Calculated properties

rev-vdW-DF2 gives the reaction Ni(tmeda)* → Ni(CH3N(CH3)CH2CHN(CH3)CH3)* + H* on Ni-terminated δ-Ni2Si(100) (axes b < a < c) (tmeda: tetramethylethylenediamine) (remark: this method puts whole depositions too far uphill) a surface reaction energy ΔE, each adsorbate in its own cell of 0.33 eV.
transition-state theory on r2SCAN+rVV10 gives tetrakis(ethylmethylamido)hafnium adsorbed on W (110), bare (1.13 nm² supercell, gas pressure 10 Pa) (remark: crowded by its periodic images) a log10 of the equilibrium site occupancy (fraction of sites) by the intact molecule at 250 °C, neglecting reactions of 0.0.
PBE0-D3(BJ)/SMD//B3LYP-D4 with no outer waters gives the aqueous equilibrium [B(OH)4]⁻ + C6H6O2 ⇌ [B(C6H4O2)(OH)2]⁻ + 2 H2O (ligand, in any protonation state: catecholate) (remark: not checked against measurements, and ωB97M-V/SMD's mean absolute error on binding constants is 8.1 log units) a log K at 25 °C of 7.3.
ωB97M-V//ωB97X-D3(BJ) predicts that gaseous Pd(O2CH)2 (name: bis(formato)palladium) has a contribution of palladium 4d atomic orbitals to the molecular orbital holding the excess electron in the relaxed anion of 66 %, a contribution of oxygen 2p atomic orbitals to the molecular orbital holding the excess electron in the relaxed anion of 29 % and an RMS radius of the excess-electron orbital in the relaxed anion of 1.6 Å.
ωB97M-V//ωB97X-D3(BJ) gives the gas-phase DI channel e⁻ + W(O)H → 2e⁻ + WH⁺ + O (remark: not checked against measurements) a thermodynamic energy threshold E_thr at 0 K of 15.02 eV.
PBE0-D3(BJ) predicts that the gas-phase reaction BCl2(NEtMe) → BCl2(NHMe) + C2H4 (remark: not checked against measurements) has a reaction enthalpy at 298 K of 91.3 kJ mol⁻¹ and a reaction entropy at 298 K and 1 bar of 162 J/(mol K).
transition-state theory on r2SCAN+rVV10 predicts that the reaction Si-O + H2O → Si-OH + H-O of one molecule with one Si-O bond in amorphous SiO2 (OH/Si = 1/6, modeled as Si36O75H6) (attack on Si bonded to 4 O, cleaving one typical 1.61 Å bond to O that bridges 2 Si at 171°) (remark: not checked against measurements; the glass is a bond-switching model; rough, as the saddle's unstable mode wasn't resolved; no tunnelling or back reaction) has a log₁₀(k0/s⁻¹) at 25 °C, with the zero-point term absorbed into the prefactor k0 of 12.9, a log₁₀ k (k in s⁻¹, from the reactant complex, 400 °C) of 0.5, a log10 per-bond rate (s⁻¹, equilibrated with 1 bar of gas, 400 °C) of -4.6, a log₁₀(k0/s⁻¹) at 400 °C, with the zero-point term absorbed into the prefactor k0 of 12.5, a log₁₀ k (k in s⁻¹, from the reactant complex, 900 °C) of 5.5 and a log10 per-bond rate (s⁻¹, equilibrated with 1 bar of gas, 900 °C) of -0.6.
B2GP-PLYP-D3(BJ)//ωB97X-D3(BJ) gives Cl⁻ production by DEA to gas-phase HfCl3(NC4H8) with HfCl2(NC4H8) as the neutral fragment (ligand: pyrrolidino) (remark: not checked against measurements) a thermodynamic energy threshold E_thr at 0 K of 1.85 eV.
RPBE//rev-vdW-DF2 predicts that layer of F adatoms on the (211) surface of Rh (simulation cell of 1.07 nm² in the surface plane) (remark: lies above a mixture of thinner and denser layers in rev-vdW-DF2) has an average formation energy per adsorbate at a coverage of 11.2 nm⁻², relative to gas-phase F2 of -2.15 eV.
B2GP-PLYP-D3(BJ)//ωB97X-D3(BJ) gives the gas-phase dissociation TiBr4 → TiBr3 + Br (remark: not checked against measurements) a bond strength (BDE, 0 K) of 3.55 eV.
RPBE//r2SCAN+rVV10 predicts that the ligand transfer F* + Hacac → acac* + HF, which hands acac to a top Al atom (originally bonded to 6 F) on 6-fold site of α-AlF3(01-12) (lateral cell area of 1.92 nm²) (remark: not checked against measurements) has an E_ads before reaction (negative = bound) of -0.99 eV, a ΔE from separated reactants to adsorbed products, prior to desorption of -0.63 eV and an E_rxn for the most stable form of the surface found, isolated reactants to isolated products of -0.24 eV.
r2SCAN on r2SCAN+rVV10 geometries gives an O atom (in Cl3H2HfO2Y; bonded to 2 H and Y) of the adsorbed product of the step Y-O-H* + HfCl4 → Y-O-HfCl3* + HCl (earlier: YCp3 binds at O-H and loses Cp as CpH, then H2O replaces the grafted group's Cp with OH, releasing CpH (twice)) on α-cristobalite SiO2(101) with 4.9 single silanols per nm² (coverage 0.61 per nm²) (remark: one OH had gained or lost an atom beforehand, which the equation doesn't show; the product may have lower forms) a ground-state Bader charge of O of -1.27 e, a QTAIM charge of O in the presence of the core hole, including the hole's charge of -0.82 e and a Bader electron gain ΔN of the adsorbate in response to core ionization (overestimates the transferred charge) of 0.12.
HSE06 on r2SCAN geometries gives an O atom (bonded to 1 In and 2 Ga; 3.25 Å from the defect) at interstitial H (charge +1; as a hydroxyl; nearest metals Ga at 2.3 Å, Zn at 2.6 Å, Zn at 2.8 Å, Ga at 3.3 Å and In at 3.5 Å) in amorphous InGaZnO4 of low density (5.24 g/cm³) (remark: such values missed their lab check; a learned potential made the glass) a ¹⁷O quadrupole coupling C_Q (eQV_zz/h) of 4.61 MHz.
DD-r2SCAN predicts that carbon on the oxygen site complexed with fluorine on the oxygen site (CO–FO) in monoclinic hafnium dioxide (space group #14) (most stable geometry for each charge state) (remark: the pair may not be bound; the supercell may bias an open shell's anisotropy; not checked against measurements) has a lowest principal value of the force dipole tensor at defect charge q = +4, Fermi level at the top of the valence band (positive when it dilates the crystal) of -8.7 eV, a P2 (principal elastic dipole components ordered P1 ≤ P2 ≤ P3, positive = expansive), q = +4, EF = E_VBM of 4.3 eV and a most positive principal value of the elastic dipole tensor for charge state +4, Fermi level pinned at the VBM (positive for an expansive defect) of 11.9 eV.
ωB97X-D3(BJ) predicts that gaseous TiCl2(NH2)2⁺ (doublet, cation of: diamidodichlorotitanium) has a centre-to-ligand Ti–Cl distance of 2.136 Å, a shortest Ti–N bond length (central atom to ligand) of 1.849 Å, a longest Ti–N distance from the central atom to a ligand of 2.022 Å, a Cl–Ti–Cl angle of 122 deg, a minimum bond angle θ(Cl–Ti–N) of 107 deg and a maximum bond angle θ(Cl-Ti-N) of 112 deg.
r²SCAN predicts that a Ga atom (neighbours O at 1.80, 1.82 and 1.83 Å; H at 1.74 Å; nearest metal Ga at 3.05 Å; 1.74 Å from the defect) at an O vacancy holding one H (charge 0; as H on metal; the missing O was bonded to 3 Ga; nearest metals Ga at 1.9 Å, Ga at 1.9 Å, Ga at 2.0 Å, Ga at 3.3 Å and Ga at 3.3 Å) in amorphous 1:3:2 indium-gallium-zinc oxide (remark: not checked against measurements; a learned potential made the glass; it may ionize in a larger cell; this method's Ga and In couplings were 30 to 70% too small in two measured radicals; the isotropic part lacks core polarization; this form is never the stable one in HSE06) has an A_iso(⁶⁹Ga) of 193 MHz, a ⁶⁹Ga hyperfine tensor eigenvalue closest to zero of 181 MHz, a ⁶⁹Ga hyperfine principal value (intermediate in magnitude) of 183 MHz and a gallium-69 principal hyperfine parameter A of largest magnitude of 215 MHz.